4H-carborundum [P6_3mc], silicon-site gallium, 4H polytype, charge 0, spin 1/2, on the hexagonal site of Si, about C1 symmetry, nucleus: Ga with 4 C at 1.98 to 2.06 Å, part of the defect, 2.06 Å from the atom with the most spin by DD-PBE0 on HSE06 geometries (remark: the isotropic part lacks core polarization) -> gallium-69 contact hyperfine constant -92.0 MHz, b(⁶⁹Ga) (axial hf term, A∥ = a + 2b) 20.5 MHz
zinc-blende GaP [F-43m], vacancy of Ga next to a vacancy of P, charge -1, spin 1/2, about Cs symmetry, nucleus: Ga with 4 P at 2.36 to 2.39 Å, 6.78 Å from the atom with the most spin by HSE06 (remark: this charge is never the stable one; the isotropic part lacks core polarization) -> gallium-69 contact hyperfine constant 19.4 MHz, b(⁶⁹Ga) (axial hf term, A∥ = a + 2b) 1.76 MHz
indium gallium zinc oxide [P2/m], gallium-site osmium, Ga and Zn ordered in rows, charge +2, spin 1/2, about Cs symmetry, nucleus: Ga with 4 O at 1.87 to 1.93 Å, 3.19 Å from the atom with the most spin by PBEsol on HSE06 geometries (remark: the isotropic part lacks core polarization) -> gallium-69 contact hyperfine constant -58.2 MHz, b(⁶⁹Ga) (axial hf term, A∥ = a + 2b) 0.48 MHz
gallium mononitride, interstitial nitrogen complexed with gallium-site boron, charge +1, spin 1, about Cs symmetry, nucleus: Ga with 4 N at 1.90 to 1.96 Å, 2.74 Å from the atom with the most spin, mean of 2 alike by DD-PBE0 on HSE06 geometries (remark: the isotropic part lacks core polarization) -> gallium-69 contact hyperfine constant 58.5 MHz, b(⁶⁹Ga) (axial hf term, A∥ = a + 2b) 11.1 MHz
elemental silicon, indium at a substitutional site complexed with gallium at a substitutional site, charge -1, spin 1/2, about C3v symmetry, nucleus: Ga with 3 Si at 2.36 to 2.37 Å and 1 In at 2.68 Å, part of the defect and with the most spin by r²SCAN on HSE06 geometries (remark: the isotropic part lacks core polarization; in a test radical the isotropic part was over 25% off the all-electron value) -> gallium-69 contact hyperfine constant 5.70 MHz, b(⁶⁹Ga) (axial hf term, A∥ = a + 2b) 82.3 MHz
monoclinic gallia, interstitial oxygen complexed with interstitial oxygen, charge +1, spin 1/2, about C1 symmetry, nucleus: Ga with 6 O at 1.92 to 2.08 Å, 2.94 Å from the atom with the most spin by DD-PBE0 on HSE06 geometries (remark: this charge is never the stable one; the isotropic part lacks core polarization) -> gallium-69 contact hyperfine constant -17.9 MHz, b(⁶⁹Ga) (axial hf term, A∥ = a + 2b) 0.10 MHz
gallium monoarsenide, interstitial arsenic, charge 0, spin 1/2, about Cs symmetry, nucleus: Ga with 5 As at 2.44 to 2.72 Å, 2.72 Å from the atom with the most spin, mean of 2 alike by HSE06 (remark: the isotropic part lacks core polarization) -> gallium-69 contact hyperfine constant -85.9 MHz, b(⁶⁹Ga) (axial hf term, A∥ = a + 2b) -3.55 MHz
HfZrO4 [Pc], Ga on Hf's site, polar orthorhombic phase, Hf and Zr in alternate (001) planes, charge 0, spin 1/2, about C1 symmetry, nucleus: Ga with 6 O at 1.98 to 2.05 Å, part of the defect, 2.03 Å from the atom with the most spin by r²SCAN on HSE06 geometries (remark: a lower, rearranged state exists; the isotropic part lacks core polarization; in a test radical the isotropic part was over 25% off the all-electron value) -> gallium-69 contact hyperfine constant -78.3 MHz, b(⁶⁹Ga) (axial hf term, A∥ = a + 2b) 0.87 MHz